First-principles data

With MACE-MPA-0 (machine-learned potential), we obtain for BaPdO2 (P4/mmm) an elastic constant C44 of 34.86 GPa, a Poisson's ratio (Hill average) of 0.290, a longitudinal speed of sound in a polycrystal of 4.505 km/s, a transverse speed of sound in a polycrystal of 2.452 km/s and an elastic Debye temperature of 318.3 K.
Calculations on Co2Pd2Ni (R3m) with EAM (force field) yield an elastic constant C44 of 50.13 GPa, a Poisson's ratio (Hill average) of 0.349, a longitudinal speed of sound in a polycrystal of 4.933 km/s, a transverse speed of sound in a polycrystal of 2.374 km/s and an elastic Debye temperature of 339.6 K.